Simulation summary

Ca<sub>2</sub>InOsO<sub>6</sub> (space group P2<sub>1</sub>/c) by DFT (r2SCAN) => calculated E<sub>g</sub>^dir 1.24 eV
Li<sub>2</sub>AuCl<sub>3</sub> (space group C2/m) by r2SCAN+rVV10 => total magnetic moment per atom 0.00 μ_B/atom
MgCoWCl7 (space group P2/c) by hybrid DFT (HSE06) => E<sub>g</sub> (HSE06) 2.44 eV
BaMoO4 (space group Pnma), no spin by hybrid DFT (HSE06) => calculated E<sub>g</sub>^dir 6.11 eV, D<sub>calc</sub> 4.71 g/cm3 [measured: BaMoO4 (scheelite, I41/a): optical gap = 4.5 eV (powder, ball-milled 5 h at 500 rpm, crystallite size 24 nm, UV-Vis absorption), density = 4.975 g/cm³]
Ca<sub>5</sub>MgSn<sub>3</sub> (space group Imm2) by DFT (r2SCAN) => total magnetic moment per atom 0.00 μ_B/atom
LiOH·H<sub>2</sub>O (space group C2/m) by HSE06+D3 => calculated E<sub>g</sub>^dir 7.01 eV, D<sub>calc</sub> 1.59 g/cm3, formation energy ΔE<sub>cp</sub> relative to the most competing phases -8 meV per atom [measured: density = 1.51 g/cm³ (monoclinic, 298 K)]
Sc<sub>2</sub>TiFe<sub>2</sub>Si<sub>3</sub> (space group Cmcm) by DFT (PBE) => total magnetic moment per atom 0.00 μ_B/atom
BaSrS2 (space group R-3m), compare: mixture by RPBE against the same mixture => energy above the competing-phase mixture (RPBE) 12 meV per atom
CdPoO<sub>3</sub> (space group Pna2<sub>1</sub>) by r2SCAN+rVV10 => average volume per atom 14.2 A^3/atom
MnTcO<sub>3</sub> (space group R-3) by DFT (r2SCAN) => D<sub>calc</sub> 6.00 g/cm3, formation energy ΔE<sub>cp</sub> relative to the most competing phases 11 meV per atom, energy of cohesion 5.40 eV per atom
ZrSiO (space group P4/nmm) by DFT (PBE) => D<sub>calc</sub> 5.59 g/cm3, formation energy ΔE<sub>cp</sub> relative to the most competing phases 262 meV per atom, energy of cohesion 6.41 eV per atom, DOS(E<sub>F</sub>) 0.19 per eV per atom
Cs3BAs2 (space group C2/c) by DFT (PBE) => average volume per atom 40.7 A^3/atom
LiBaAlF<sub>6</sub> (space group F-43m) by DFT (PBE) => calculated bandgap energy 7.67 eV
Ta3Os9Si3B2 (space group P-62m) by PET-OMAD, quasi-harmonic to first order (on a structure that the potential relaxed and DFT didn't) => direction-averaged linear CTE at room temperature (MLIP) 5.8 ppm/K, linear thermal expansivity α averaged over 300–1000 K with a machine-learned force field 6.3 ppm/K, Grüneisen γ (300 K, ML potential) 1.86, linear thermal expansion coefficient along the a axis at room temperature from a machine-learning potential 7.4 ppm/K, coefficient of thermal expansion in the b direction at room temperature calculated with a machine learning interatomic potential 7.4 ppm/K, coefficient of linear thermal expansion parallel to c at room temperature (machine learning force field) 2.4 ppm/K
NbSiSe<sub>4</sub>I<sub>4</sub> (space group P-1) by r2SCAN+rVV10 => calculated bandgap energy 0.73 eV
Ca<sub>2</sub>CoSiO<sub>6</sub> (space group P2<sub>1</sub>/c) by r2SCAN+U => formation energy -2.50 eV per atom